First-principles data

With r2SCAN+D3(BJ), we obtain for Bi substituting for Se (site 4 of 4) in NbWMo2Se8 (space group P-6m2) (1 in 24) an electronic DOS in a window of about ±0.4 eV centered on the Fermi energy of 0.362 states/eV per atom.